Calculated properties

TM gives L12 Au<sub>3</sub>Cu (under biaxial strain of +2% in the (111) plane) (remark: doubtful) a density of states N(E) averaged over approximately E<sub>F</sub> ± 0.2 eV of 0.305 states/eV per atom and a Fermi velocity averaged over the Fermi surface of 8.955 10⁵ m/s.
optB86b-vdW gives MoMn<sub>2</sub>Al<sub>5</sub> [I4/mmm] (-4.5% strain applied along the [100] axis) a density of states N(E) averaged over approximately E<sub>F</sub> ± 0.2 eV of 0.578 states/eV per atom, a spin polarisation in the vicinity of the Fermi level of -0.97 % and a largest single-site spin moment (m<sub>max</sub>) of 2.186 μB.